[DFT-r2SCAN] ZrNbSe4 (P2/m), 2D slab, 2-layer: vacuum work function = 5.19 eV
[PBEsol+D3(BJ)] Ca5GaGe2 (I4/mcm), point defect Sb_Ge, 1/8 substitution: N(E) within ~0.4 eV of EF = 0.606 states/eV per atom
[PBEsol+DMFT] Ba3FeTa2O9 (P-3m1): largest long-lived d-shell local moment in the paramagnetic state = 3.826 Bohr magnetons, largest instantaneous d-shell moment m_inst = 3.854 Bohr magnetons
[r²SCAN+rVV10] (110)-oriented Pt3Ni surface (Pmmm), 4.4 Å slab: total magnetic moment per atom = 0.53 μ_B/atom
[DFT-PBEsol] Au5SiSb (P4/mmm): length of lattice vector a = 4.295 Å, lattice parameter c = 6.957 Å
[DFT-PBEsol] RaCo2F6 (P-31m), point defect Li_i×, 27-atom cell, chemical potentials of the pure elements: defect formation energy = -1.29 eV
[r²SCANh] CaCuW2O8 (P-1), point defect P_O (site 4 of 4), 1/32 substitution: computed ε(lowest unoccupied) − ε(highest occupied) = 1.435 eV, total spin magnetic moment of the cell = 3 Bohr magnetons, maximum atom-resolved spin moment = 0.744 Bohr magnetons
[PBEsol+DMFT] CaFeO2Cl (C2/m), point defect Na_Ca, 1/6 substitution (remark: not the ground state): largest long-lived d-shell local moment in the paramagnetic state = 4.679 Bohr magnetons, largest instantaneous d-shell moment m_inst = 4.709 Bohr magnetons